formula & symmetry & theory & result \\
\hline
Ta$_{4}$GaAlC$_{2}$ & #187 & r²SCAN & cell volume per atom 14.2 Å³/atom \\
CuAl$_{2}$ & #139 & r²SCAN & ρλ product along the least favorable axis 6.77 ×10⁻¹⁶ Ω m² \\